Simulation summary

PBEsol ΔSCF on r²SCAN+rVV10 geometries predicts that a surface Hf atom (bonded to 6 O, and to N of the adsorbate; 1.8 Å below the adsorbate-free surface's top heavy atom; one of 2 alike) beside the adsorbed product of the step O-Hf(C5H5)(NMe2)2* + O3 → O-Hf(NMe2)2(C5H5O3)* (earlier: HfCp(NMe2)3 binds at O-H and loses NMe2 as HNMe2) on hydroxylated monoclinic HfO2(-111), with 2.3 terminal OH and 2.3 bridging OH per nm² (coverage 0.76 per nm²) (remark: its lab check passed, but had no case like this; the product may have lower forms; less sure for a transition metal in a compound) has an E<sub>B</sub>(Hf 4f7/2) − E<sub>B</sub>(substrate Hf 4f7/2) of -0.04 eV.

TASK gives a vacant O site with NH introduced, near the interface of amorphous Al<sub>2</sub>O<sub>3</sub> on amorphous InGaZn<sub>4</sub>O<sub>7</sub> (z = 0.1 Å into amorphous Al<sub>2</sub>O<sub>3</sub>, with z = 0 at interface 1) (remark: one site in one model; the passivant doesn't stay bonded at the defect; includes a wider rearrangement of the stack; the same calculation in HSE06 missed its lab check) an E<sub>t</sub> − E<sub>v</sub> (+2/0), a-InGaZn<sub>4</sub>O<sub>7</sub> of 0.50 eV.

RPBE//r²SCAN+rVV10 predicts that the reaction MoOCl4 → MoCl4* + O* on Ru(0001) with a (2×2) overlayer of 0.25 ML O in hcp hollow sites (1.01 nm² supercell) (remark: r2SCAN+rVV10 missed its lab check on barriers; a higher saddle may lie on the way) has an E<sub>TS</sub> − E<sub>IS</sub>, with the adsorbed state as initial state (IS) of 0.68 eV and an apparent activation energy relative to the separated reactants of -0.15 eV.

PBEsol ΔSCF on r²SCAN+rVV10 geometries gives a Cl atom (in ClH2Si; bonded to Si) of the adsorbed product of the step SiH2Cl2 → SiH2Cl* + Cl* on pristine Mo(110) (0.89 nm⁻² coverage) (remark: not checked against measurements; the product may have lower forms) a Cl 2p3/2 binding energy shift relative to Cl bonded to Si in gas-phase SiH<sub>2</sub>Cl<sub>2</sub> (work function of the adsorbate-free surface added) of -2.44 eV.

harmonic transition-state theory on optB88-vdW//rev-vdW-DF2 predicts that NbCl* → Nb* + Cl* on Si-terminated NbSi<sub>2</sub>(10-12) (remark: the same calculation in rev-vdW-DF2 missed its lab check on barriers; the surface itself rearranges) has a log₁₀(k_−1/s⁻¹), reverse step, per site with θ = 1 for each reacting adsorbate, T = 300 °C of 9.4.

RPBE//r²SCAN+rVV10 gives the reaction O(surface) + F2(g) → 2 F(surface) + 1/2 O2(g) on initially bare amorphous InGaZnO<sub>4</sub> surface after substitution of 2 F for each of 0.9 O atoms per nm² (1.16 nm² surface cell) (remark: not checked against measurements; one patch of a glass that a learned potential made) a coverage-averaged reaction energy, 0 → this coverage of -4.21 eV.

DD-PBE0 on HSE06 geometries predicts that a B-for-C substitution paired with a H interstitial defect in 4H-silicon carbide (4H polytype, charge -1, spin 1/2, on the quasi-cubic site of C, about Cs symmetry, nucleus: C with 4 Si at 1.87 to 1.89 Å, 3.4 Å from the atom with the most spin, mean of 2 alike) (remark: this charge is never the stable one) has an A<sub>iso</sub>(¹³C) of 35.6 MHz, a ¹³C anisotropic hyperfine parameter b (A∥ = a + 2b) of 0.38 MHz and a Voronoi atomic spin population ρ of 0.008 electrons.

BEEF-vdW on rev-vdW-DF2 geometries gives an ordered monolayer of the carboxylic acid C12H25NO2 (R-COOH → RCOO* + ½ H2, R = 11-aminoundecyl) on bare Cu(111) (remark: not checked against measurements; a small difference, which magnifies errors) a reaction energy per additional molecule as coverage goes from 3.64 to 4.55 nm⁻² (negative if favourable) of -1.1 eV and a reaction energy per additional molecule as coverage goes from 4.55 to 5.21 nm⁻² (negative if favourable) of 0.8 eV.

r²SCAN gives S on O's site in Si2ON2 in Cmc21 a d<sub>NN</sub>(S–Si) at q = +1 of 2.15 angstrom, a Δr(S) from the lattice site, q = +1 of 0.80 angstrom, a d<sub>NN</sub>(S–Si) at q = 0 of 2.09 angstrom, a Δr(S) from the lattice site, q = 0 of 0.76 angstrom, a d<sub>NN</sub>(S–Si) at q = -2 of 2.21 angstrom and a Δr(S) from the lattice site, q = -2 of 1.70 angstrom.

optB88-vdW//rev-vdW-DF2 predicts that CHC-covered Rh(211) (surface cell area 1.07 nm²) has an average formation energy per adsorbate at a coverage of 7.5 nm⁻², relative to gas-phase CH<sub>4</sub> and H<sub>2</sub> of 2.43 eV.

transition-state theory on r²SCAN+rVV10 gives the reaction C4H9* + H2O → C4H10 + OH* at a full inhibitor layer of butanethiol (bound by BuSH → C4H9* + S* + ½ H2; 2.7 per nm²) on bare W(110) surface (1.48 nm² slab cell, gas phase at 10 Pa) (remark: this method missed its lab check on layers' densities and losses; includes a rearrangement of the surface) an Arrhenius parameter E<sub>a</sub> for the rate constant from the adsorbed state at 250 °C of 0.86 eV, a log₁₀ of the Arrhenius prefactor for the surface reaction starting from the adsorbed state, in s⁻¹, at 250 °C of 12.8 and a log10 of the rate constant from the adsorbed state in s⁻¹ at 250 °C of 4.5.

ωB97X-D3(BJ) gives gaseous BiMe (name: methylbismuth) a ZPE correction of 0.960 eV, a lowest harmonic vibrational frequency of 499 cm⁻¹ and a highest vibrational frequency in the harmonic approximation of 3170 cm⁻¹.

r²SCAN+rVV10 gives NH<sub>3</sub> on Si(100)-(2×1) where every dimer carries one OH on one atom and one H on the other, the OH always on the same side of the row (associative (non-dissociative) adsorption at 0.85 nm⁻²) an E<sub>def</sub>(surface) of 0.16 eV, an energy cost of distorting the adsorbate from its free geometry to its adsorbed geometry of 0.00 eV, an interaction energy of the deformed adsorbate and surface of -0.88 eV, an E<sub>ads</sub>,nl (nonlocal dispersion part of the adsorption energy) of -0.11 eV, a ZPE change on adsorption of 0.10 eV and a highest harmonic wavenumber of the adsorbate of 3582 cm⁻¹.

ωB97M(2)//PBE0-D3(BJ) gives the gas-phase reaction Co(CF3)(CO)4 → Co(CO)4 + CF3 (remark: far from the other functionals) a bond dissociation enthalpy at 298 K of 256.3 kJ/mol.

r²SCAN with HSE06 band edges predicts that O on N's site in wurtzite AlN in P63mc (remark: a charge may not be stable; the host's gap may be too narrow; this method missed its lab check) has a transition level ε(-/+) measured from the VBM of 5.26 eV and a transition level ε(-/+) measured down from the CBM of 0.34 eV.

GGA-PBEsol predicts that the polar Pca2₁ phase of ZrO<sub>2</sub> with 3.12 cat.% Al and F on 1.56% of anion sites (all stresses relaxed to zero, one SQS model Zr<sub>31</sub>AlO<sub>63</sub>F, homogeneous (not domain-wall) switching with polar and spacer layers swapped) (remark: not checked against measurements) has an energy of the polarization-reversed state with respect to the starting state, for a fixed dopant arrangement of 15.2 meV per formula unit and a ferroelectric polarization P<sub>s</sub> along c, half of the total reversal 2P_s of 50.0 μC/cm².

ωB97M-V//PBE0-D3(BJ) predicts that the gas-phase reaction W(NMe2)5 → WH(NMe2)4 + MeN=CH2 (remark: not checked against measurements; the saddle lies below the separated products) has a one-step enthalpy of the transition state relative to the reactants at 298 K of 123.9 kJ/mol, a Gibbs activation energy of the one-step reaction at 298 K and 1 bar of 123 kJ/mol, a Gibbs activation energy of the one-step reaction at 500 K and 1 bar of 122 kJ/mol and a Gibbs activation energy of the one-step reaction at 700 K and 1 bar of 121 kJ/mol.

r²SCAN predicts that an O atom (bonded to 4 In; 2.80 Å from the defect) at an O vacancy holding two H (charge 0; as two H on metals; the missing O was bonded to 2 In and 1 Ga; nearest metals Ga at 1.9 Å, In at 2.1 Å, In at 2.2 Å, Ga at 3.6 Å and In at 3.7 Å) in a-InGaO (In:Ga = 1:1) (remark: not checked against measurements; a learned potential made the glass; with the core hole its sign may differ) has an initial-state O 1s core-level binding energy shift relative to the O average in the defect-free film of -0.23 eV and a ΔE<sub>B</sub>(O 1s, initial state) with respect to the same site in the defect-free cell of 0.16 eV.

GGA-PBEsol gives rock salt AlN with Be on 6.25% of the cation sites and compensating vacancies on 2.08% of the N sites (stress-free, one quasi-random Al45Be3N47 cell) (remark: the same calculation in r2SCAN+rVV10 missed its lab check) a relative energy (wurtzite phase = 0) of 191.9 meV per formula unit.

HSE06 on r²SCAN geometries gives an In atom (bonded to 5 O; 3.78 Å from the defect) at an O vacancy (charge +2; the missing O was bonded to 1 In and 3 Zn; nearest metals In at 1.6 Å, Zn at 2.5 Å, Zn at 2.5 Å, Zn at 2.7 Å and Ga at 3.0 Å) in amorphous multicomponent oxide with In, Ga and Zn cations in a mole ratio of 1:1:4 (remark: such values missed their lab check, which had only other elements; a learned potential made the glass) a quadrupole coupling constant C_Q of ¹¹⁵In of 173 MHz.

LAK on r²SCAN geometries gives an O atom (bonded to 1 In, 1 Ga and 2 Zn; to 2 Ga and 1 Zn without the defect; 3.49 Å from the defect) at an O vacancy holding one H (charge -1; as H on metal; the missing O was bonded to 1 In, 1 Ga and 1 Zn; nearest metals Zn at 1.8 Å, In at 2.3 Å, Ga at 2.8 Å, Zn at 3.2 Å and Ga at 3.5 Å) in amorphous In-Ga-Zn oxide (In:Ga:Zn = 1:3:2) (remark: such values missed their lab check; a learned potential made the glass; metals trap two of the electrons, and in HSE06 such forms are almost never as stable as charge +1; includes a lasting rearrangement of the glass; the sign means little, as η is near 1) a ¹⁷O quadrupole coupling constant (C_Q) of 3.02 MHz.

r²SCAN gives a Zn atom (bonded to 4 O; 3.95 Å from the defect) at an O vacancy holding one H (charge -1; as H on metal; the missing O was bonded to 4 Zn; nearest metals Zn at 1.8 Å, Zn at 1.9 Å, Zn at 2.2 Å, Zn at 2.8 Å and Zn at 3.4 Å) in a-InZnO (In:Zn = 1:5) (remark: such values missed their lab check; a learned potential made the glass; it may ionize in a larger cell; metals trap two of the electrons, and in HSE06 such forms are almost never as stable as charge +1) a C_Q (e²qQ/h) of ⁶⁷Zn of -19.4 MHz and an asymmetry parameter η of the electric field gradient tensor of 0.54.

HSE06+rVV10 on r²SCAN+rVV10 geometries gives one Re atom on free-standing pristine monolayer 1T-ZrS2 (remark: the same calculation in r2SCAN+rVV10 missed its lab check; may not be converged; a second code binds it more weakly) an adsorption energy at the most stable site, relative to the isolated atom (positive = bound) of 4.02 eV and a transition-state energy relative to the isolated atom, for passage through the sheet of -2.26 eV.

LAK on r²SCAN geometries gives an O atom (bonded to 2 In and 2 Zn; 3.47 Å from the defect) at an O vacancy holding two H (charge 0; as two H on metals; the missing O was bonded to 3 In and 1 Ga; nearest metals Ga at 1.9 Å, In at 2.3 Å, In at 2.6 Å, In at 2.6 Å and Ga at 3.3 Å) in amorphous multicomponent oxide with In, Ga and Zn cations in a mole ratio of 2:1:2 (remark: such values missed their lab check; a learned potential made the glass) a ¹⁷O quadrupole coupling constant (C_Q) of -2.17 MHz.

PBE0-D3(BJ)//ωB97X-D3(BJ) gives the gas-phase ligand exchange Al(CH3CH(CH3)O)(CH3)2 + AlCl3 → Al(CH3CH(CH3)O)(CH3)Cl + Al(CH3)Cl2 (remark: not checked against measurements) an enthalpy of reaction at 298 K of -30.5 kJ/mol.

r²SCAN+rVV10//rev-vdW-DF2 predicts that CH<sub>3</sub>C(CH<sub>3</sub>)O/Ti<sub>5</sub>Si<sub>3</sub>(0001) with mixed Si/Ti termination (remark: the same calculation in rev-vdW-DF2 missed its lab check; run without spin, with rev-vdW-DF2's change with spin added; the program warned about an electronic state) has an E<sub>ad</sub> (negative = bound) of -2.88 eV and an E<sub>form</sub> (ref. CH<sub>4</sub>(g), H<sub>2</sub>O(g), H<sub>2</sub>(g)) of 0.35 eV.

rev-vdW-DF2 predicts that subsurface O_i in TaSi<sub>2</sub>(10-12) (Si termination) (1.0 × 10¹⁴ O atoms/cm², most stable position in the 2.15–4.3 Å depth range) has a maximum atomic displacement d<sub>max</sub> in the host of 0.74 angstrom and a host deformation energy of 1.53 eV.

r²SCAN with a full core hole predicts that an O atom (neighbours Ga at 2.05 Å (which has 6 O), In at 2.13 Å (6 O), In at 2.15 Å (5 O), In at 2.19 Å (6 O)) in amorphous In-Ga-Zn oxide (In:Ga:Zn = 10:1:1) (defect-free, quenched sample 3, 1 eV broadening, energy scale calibrated to ZnO's measured peak) (remark: such values missed their lab check; a learned potential made the glass) has an O K-edge absorption onset at a cross section of 0.25 Mb of 531.94 eV, an O K-edge XAS centroid (528–548 eV) of 538.54 eV, an energy of the 1st of 3 peaks in the oxygen K-edge X-ray absorption spectrum of 533.4 eV, an energy of the 2nd of 3 maxima in the oxygen K-edge X-ray absorption spectrum of 535.7 eV and a photon energy at the 3rd of 3 O K-edge absorption maxima of 539.4 eV.

PBE0-D3(BJ) gives the gas-phase reaction IrCp(CO)(PMe3) → IrCp(PMe3) + CO a d(Ir-C) to the leaving ligand in the reactant of 1.814 angstrom, a total Wiberg-Mayer bond index to the leaving ligand of 1.29, a relaxed stretching force constant of the bond being broken of 491 N/m, a sum of Bader atomic charges over the leaving ligand in the reactant of -0.30 e and a D<sub>e</sub> (frozen fragment geometries) of 352 kJ/mol.

rev-vdW-DF2 gives the reaction SiH3SiH* → SiH3* + SiH* on Si-terminated Mo5Si3(110) (remark: this method missed its lab check; the saddle is mainly another motion than the bond's breaking) an activation energy from the adsorbed reactant of 0.46 eV.

RPBE at r²SCAN's lattice predicts that a Si-for-Ga substitution paired with a H interstitial defect in zincblende gallium arsenide in F-43m, no. 216 (charge state 0, C_3v symmetry) has a d(Si–H) at the defect (64-atom host supercell, 1 k-point) of 1.534 angstrom.

r²SCAN+rVV10 predicts that a free-standing (101) slab of polar orthorhombic (Pca21) ZrO<sub>2</sub> with 16 cation layers (bulk P ∥ c, clean slab, +/− faces set by P as cut) (remark: not checked against measurements; the film left that phase as it relaxed, and what it became depends on the search) has an effective coordination number (ECoN) of cation layer 7 from the positive polar face of 6.7, an effective coordination number (ECoN) of cation layer 8 from the positive polar face of 6.6, an effective coordination number (ECoN) of cation layer 9 from the positive polar face of 6.6, an effective coordination number (ECoN) of cation layer 10 from the positive polar face of 6.7, an effective coordination number (ECoN) of cation layer 11 from the positive polar face of 6.5 and an effective coordination number (ECoN) of cation layer 12 from the positive polar face of 6.6.